Computed values

With r²SCAN-D4//PBE0-D3(BJ), we obtain for the gas-phase reaction BFCl2 → BCl2 + F (remark: not checked against measurements) a bond dissociation enthalpy at 298 K of 671.6 kJ/mol. With CCSD(T)//PBE0-D3(BJ), we obtain for the gas-phase reaction BH2I → BH2 + I (remark: not checked against measurements) a bond dissociation enthalpy at 298 K of 359.8 kJ/mol. With ωB97M(2)//PBE0-D3(BJ), we obtain for the gas-phase reaction InMeF2 → InMeF + F (remark: not checked against measurements) a bond dissociation enthalpy at 298 K of 466.1 kJ/mol. With CCSD(T)//PBE0-D3(BJ), we obtain for the gas-phase reaction VF3 → VF2 + F (remark: the program warned about an electronic state) a bond dissociation enthalpy at 298 K of 475.7 kJ/mol. Calculations on the gas-phase reaction SiEtF3 → SiF3 + Et with PBE0-D3(BJ) yield a bond dissociation enthalpy at 298 K of 391.8 kJ/mol and a reaction entropy at 298 K and 1 bar of 185 J/(mol K). Calculations on the gas-phase reaction SnMe3(OSiH3) → SnMe2(OSiH3) + Me with ωB97M(2)//PBE0-D3(BJ) yield a bond dissociation enthalpy at 298 K of 296.3 kJ/mol. With ωB97M(2)//PBE0-D3(BJ), we obtain for the gas-phase reaction W(iBu)F5 → WF5 + iBu a bond dissociation enthalpy at 298 K of 200.0 kJ/mol. With ωB97M-V//PBE0-D3(BJ), we obtain for the gas-phase reaction RuH2(CO)4 → RuH2(CO)3 + CO (remark: this method missed its lab check) a bond dissociation enthalpy at 298 K of 148.2 kJ/mol, a Gibbs energy of reaction at 298 K and 1 bar of 100 kJ/mol, a Gibbs energy of reaction at 500 K and 1 bar of 67 kJ/mol and a Gibbs energy of reaction at 700 K and 1 bar of 33 kJ/mol. With ωB97M-V//PBE0-D3(BJ), we obtain for the gas-phase reaction BiMe2(iBu) → BiMe2 + iBu (remark: not checked against measurements) a bond dissociation enthalpy at 298 K of 203.5 kJ/mol, a Gibbs energy of reaction at 298 K and 1 bar of 147 kJ/mol, a Gibbs energy of reaction at 500 K and 1 bar of 107 kJ/mol and a Gibbs energy of reaction at 700 K and 1 bar of 68 kJ/mol. Calculations on the gas-phase reaction HfPh(OMe)3 → Hf(OMe)3 + Ph with r²SCAN-D4//PBE0-D3(BJ) (remark: not checked against measurements) yield a bond dissociation enthalpy at 298 K of 334.5 kJ/mol. Calculations on the gas-phase reaction PdMe2(cod) → PdMe2 + cod (cod: 1,5-cyclooctadiene) with ωB97M-V//PBE0-D3(BJ) (remark: not checked against measurements) yield a bond dissociation enthalpy at 298 K of 160.5 kJ/mol, a Gibbs energy of reaction at 298 K and 1 bar of 100 kJ/mol, a Gibbs energy of reaction at 500 K and 1 bar of 60 kJ/mol and a Gibbs energy of reaction at 700 K and 1 bar of 22 kJ/mol. With ωB97M-V//PBE0-D3(BJ), we obtain for the gas-phase reaction BCl2(OtBu) → BCl(OtBu) + Cl (remark: not checked against measurements) a bond dissociation enthalpy at 298 K of 502.7 kJ/mol, a Gibbs energy of reaction at 298 K and 1 bar of 458 kJ/mol, a Gibbs energy of reaction at 500 K and 1 bar of 428 kJ/mol and a Gibbs energy of reaction at 700 K and 1 bar of 397 kJ/mol. Calculations on the gas-phase reaction PbH4 → PbH3 + H with ωB97M(2)//PBE0-D3(BJ) yield a bond dissociation enthalpy at 298 K of 282.5 kJ/mol. With PBE0-D3(BJ), we obtain for the gas-phase reaction W(NMe2)5 → W(NMe2)4 + NMe2 (remark: not checked against measurements) a bond dissociation enthalpy at 298 K of 187.2 kJ/mol and a reaction entropy at 298 K and 1 bar of 207 J/(mol K). With ωB97M(2)//PBE0-D3(BJ), we obtain for the gas-phase reaction InH2(NiPr2) → InH2 + NiPr2 (remark: not checked against measurements) a bond dissociation enthalpy at 298 K of 271.7 kJ/mol. With ωB97M(2)//PBE0-D3(BJ), we obtain for the gas-phase reaction ZrEt4 → ZrEt3 + Et (remark: not checked against measurements) a bond dissociation enthalpy at 298 K of 290.7 kJ/mol. With CCSD(T)//PBE0-D3(BJ), we obtain for the gas-phase reaction ZrCl3(NEt2) → ZrCl3 + NEt2 (remark: not checked against measurements) a bond dissociation enthalpy at 298 K of 385.3 kJ/mol. Calculations on the gas-phase reaction HfCp2(OMe)2 → HfCp2(OMe) + OMe with r²SCAN-D4//PBE0-D3(BJ) (remark: not checked against measurements) yield a bond dissociation enthalpy at 298 K of 394.7 kJ/mol. Calculations on the gas-phase reaction BCl2(OMe) → BCl(OMe) + Cl with PBE0-D3(BJ) (remark: not checked against measurements) yield a bond dissociation enthalpy at 298 K of 494.8 kJ/mol and a reaction entropy at 298 K and 1 bar of 139 J/(mol K). Calculations on the gas-phase reaction PCl2(hmds) → PCl2 + hmds (hmds: bis(trimethylsilyl)amido) with r²SCAN-D4//PBE0-D3(BJ) (remark: not checked against measurements) yield a bond dissociation enthalpy at 298 K of 326.9 kJ/mol. Calculations on the gas-phase reaction SbCl3(OH2) → SbCl3 + H2O with ωB97M-V//PBE0-D3(BJ) (remark: not checked against measurements; a ligand is only loosely held) yield a bond dissociation enthalpy at 298 K of 30.1 kJ/mol, a Gibbs energy of reaction at 298 K and 1 bar of -5 kJ/mol, a Gibbs energy of reaction at 500 K and 1 bar of -30 kJ/mol and a Gibbs energy of reaction at 700 K and 1 bar of -54 kJ/mol. With CCSD(T)//PBE0-D3(BJ), we obtain for the gas-phase reaction SnF2 → SnF + F (remark: spin-orbit coupling is treated only roughly) a bond dissociation enthalpy at 298 K of 503.4 kJ/mol. With PBE0-D3(BJ), we obtain for the gas-phase reaction Ir(iPr-amd)(cod) → Ir(iPr-amd) + cod (cod: 1,5-cyclooctadiene, iPr-amd: N,N'-diisopropylacetamidinato) (remark: not checked against measurements) a bond dissociation enthalpy at 298 K of 479.4 kJ/mol and a reaction entropy at 298 K and 1 bar of 235 J/(mol K). Calculations on the gas-phase reaction Fe(PF3)5 → Fe(PF3)4 + PF3 with PBE0-D3(BJ) (remark: this method missed its lab check) yield a bond dissociation enthalpy at 298 K of 159.3 kJ/mol and a reaction entropy at 298 K and 1 bar of 224 J/(mol K).